Simulation summary

Formula & Case & Functional & Energy of substitution [eV] \\
\hline
spinel magnesium orthosilicate & Zn-for-Si substitution, 1 in 8 & MACE-MPA-0 (machine-learned potential) & 6.49 \\